We ran DFT-LDA on ordered W$_{0.5}$Mo$_{0.5}$Te$_2$ (Cm) (remark: doubtful: it includes the strain energy of another functional's geometry) and found that its ΔH$_f$ is -0.13 eV/atom.
When SrNi2Ge2 (I4/mmm) (on the lattice of LaNi2Ge2) is calculated with DFT (r2SCAN), the DOS within ~0.2 eV of E$_F$ is 0.598 states/eV per atom.
When ordered W$_{0.5}$Mo$_{0.5}$S$_{0.75}$Se$_{1.25}$ (P3m1) (+0.75% biaxial strain in the (0001) plane) is calculated with PET-OMat-S+D3(BJ) (machine-learned potential), the strain-induced change in total energy is 1.580 meV atom⁻¹ and the mean in-plane stress σ$_∥$ (positive = tensile) is 1.757 GPa.
When rock-salt TiN (Fm-3m) is calculated with DFT-LDA (remark: without LO-TO splitting), the top zone-centre optical mode is 554 cm-1.